DFT results

1. BaSi2 (barium silicide) (C2/m, no. 12): DFT-HSE06 (remark: doubtful: it includes the strain energy of another functional's geometry) E_form -0.30 eV per atom; vs experiment: BaSi2 (Pnma): formation enthalpy -36.6 kcal/mol (298 K)
2. Ag2Sb2Se5S (Cm, no. 8): r2SCAN+D3(BJ) (remark: doubtful: it includes the strain energy of another functional's geometry) E_form -0.14 eV per atom
3. YScTa2O8 (P2): DFT (LDA) (remark: doubtful: it includes the strain energy of another functional's geometry) E_form -3.58 eV per atom
4. K2OsRuO6 (R-3m, no. 166): DFT-r2SCAN (remark: doubtful) E_form -1.40 eV per atom
5. Fe5GaAl4 (P4/mmm, no. 123): DFT-HSE06 (remark: doubtful: it includes the strain energy of another functional's geometry) E_form 0.13 eV per atom
6. ErV2Ga4 (I4/mmm, no. 139): DFT-PBEsol E_form -0.43 eV per atom
7. PbSO3 (P21/m): revTPSS (remark: doubtful: it includes the strain energy of another functional's geometry) E_form -1.27 eV per atom; vs experiment: PbSO3 (phase not stated): formation enthalpy -669.9 kJ/mol (298 K)
8. LaRu2GeN (Cmcm): DFT-PBEsol E_form -0.69 eV per atom
9. Nb5Te4 (I4/m, no. 87): SOGGA (remark: doubtful: it includes the strain energy of another functional's geometry) E_form -0.43 eV per atom
10. ZrNi2Te3 (P21/m): BEEF-vdW E_form -0.53 eV per atom
11. MnCr2O8 (P-3, no. 147): DFT-r2SCAN (remark: doubtful: it includes the strain energy of another functional's geometry) E_form -1.73 eV per atom
12. NbRhSb (F-43m, no. 216): DFT-PBEsol E_form -0.35 eV per atom